compound  space group  case  method  remark  result
ScNi4As2  Cmmm, orthorhombic  -  DFT (r2SCAN)  -  shear modulus μ 31 GPa; Young's modulus 87 GPa
Zn2(NH2)F3  P21/m, monoclinic  -  DFT (r2SCAN)  -  mean atomic volume 11 Å³ per atom
ZnHfTa2O8  C2/c, monoclinic  -  hybrid DFT (HSE06)  -  net magnetization 0.0 μB per atom
Mg3SiTe(0001) surface  P63mc, hexagonal  -  r²SCAN+rVV10  -  surface formation energy 0.1 J/m2
orthorhombic LiO2  -  -  r²SCAN+rVV10  -  bulk elastic modulus 58 GPa
RbPaO3(100) surface  Pm-3m, cubic  -  r²SCAN+rVV10  -  surface formation energy 1.1 J/m2
Zn3Mn4N8  P3m1, trigonal  -  DFT (r2SCAN)  the magnetic order is undecided  net magnetization 0.7 μB per atom
CsBa2CaGe4(001) surface  Pmmn, orthorhombic  -  DFT (r2SCAN)  -  surface formation energy 0.1 J/m2
Tl3PmCl6  P21/c  (11-1) surface  r²SCAN+rVV10  -  surface formation energy 0.2 J/m2
Cu2Zn5BeAl2Se4S6  C222, orthorhombic  As(Se) defect  the study of a defect (r²SCAN, along one configuration coordinate)  -  room-temperature linewidth of the acceptor emission band 0.30 eV; Huang-Rhys factor of the defect 8.7
HfW8Al  P4/m, tetragonal  -  DFT (r2SCAN)  -  theoretical E_gap 0.0 eV
BeMoO4(123) surface  I-4, tetragonal  -  r²SCAN+rVV10  may be polar  surface formation energy 0.6 J/m2